Computed values

Compound, Symmetry, Method, Remark, K/G, Longitudinal sound velocity [km/s], vt [km/s], Average elastic wave velocity vm [km/s], Debye temperature [K], Minimum phonon thermal conductivity [W/m·K]
tetragonal HfTi2InN, No. 123, r2SCAN meta-GGA, "metallic, and in good metals electrons carry most of the heat", 2.54, 5.29, 2.69, 3.01, 358, 0.95